Q: What does r2SCAN meta-GGA give for MgNiPdGa (F-43m)?
A: The bulk modulus B is 135 GPa.

Task: estimate the r2SCAN meta-GGA result for PbUO4 (Pbcm).
Answer: bulk modulus B 86 GPa

Task: estimate the r2SCAN meta-GGA result for VWCr (Cmcm).
Answer: bulk modulus B 263 GPa

Q: What does r2SCAN meta-GGA give for ScPtGa (Pnma)?
A: The bulk modulus B is 135 GPa.

Task: estimate the r²SCAN+rVV10 result for C9H9F3N2O3S (P2_1).
Answer: bulk modulus B 16 GPa

Q: What does r2SCAN meta-GGA give for CoCrN2 (R3m)?
A: The bulk modulus B is 189 GPa.

Task: estimate the r2SCAN meta-GGA result for Ca2AgSn (P4/mmm).
Answer: bulk modulus B 43 GPa

Experimentally, NbSe2 (P63/mmc) has a bulk modulus of 41 GPa.
Q: What does r²SCAN+rVV10 give for 2H-NbSe2 (P6_3/mmc)?
A: The bulk modulus B is 45 GPa.